Simulation summary

[HSE06 ΔSCF on r2SCAN geometries] amorphous In-Ga oxide (In:Ga = 2:1), defect-free, quenched sample 7 (remark: such values missed their lab check; a learned potential made the glass): change in the mean O 1s − In 3d binding energy difference relative to crystalline In2O3 = -0.02 eV, change in the site-averaged binding-energy spacing ΔEB(O 1s − Ga 2p) on going from crystalline β-Ga2O3 to the sample = -0.49 eV
[HSE06 ΔSCF on r2SCAN geometries] amorphous In-Ga oxide (In:Ga = 1:5), defect-free, quenched sample 8 (remark: such values missed their lab check; a learned potential made the glass): change in the mean O 1s − In 3d binding energy difference relative to crystalline In2O3 = 0.27 eV, change in the site-averaged binding-energy spacing ΔEB(O 1s − Ga 2p) on going from crystalline β-Ga2O3 to the sample = -0.17 eV
[r2SCAN ΔSCF] amorphous indium gallium zinc oxide with an atomic ratio of In:Ga:Zn = 5:1:6, defect-free (remark: such values missed their lab check; a learned potential made the glass): Δ(mean ΔBE O 1s − In 3d) vs crystalline In2O3, highest among 7 quenched samples = 0.01 eV, run-to-run scatter (1σ, 7 melt-quench runs) of the change in average ΔEB(O 1s − In 3d) = 0.03 eV, shift of the mean BE(O 1s) − BE(Zn 2p) versus crystalline ZnO, averaged over 7 quenched samples = -0.47 eV, shift of the mean BE(O 1s) − BE(Zn 2p) versus crystalline ZnO, minimum over 7 quenched samples = -0.60 eV, Δ(mean ΔBE O 1s − Zn 2p) vs crystalline ZnO, highest among 7 quenched samples = -0.36 eV, run-to-run scatter (1σ, 7 melt-quench runs) of the change in average ΔEB(O 1s − Zn 2p) = 0.08 eV
[HSE06 ΔSCF on r2SCAN geometries] amorphous indium gallium zinc oxide with an atomic ratio of In:Ga:Zn = 1:3:6, melt-quench model no. 8, without defects (remark: such values missed their lab check; a learned potential made the glass): change in the mean O 1s − In 3d binding energy difference relative to crystalline In2O3 = 0.20 eV, change in the site-averaged binding-energy spacing ΔEB(O 1s − Ga 2p) on going from crystalline β-Ga2O3 to the sample = -0.26 eV, change in the mean O 1s − Zn 2p binding energy difference relative to crystalline ZnO = -0.28 eV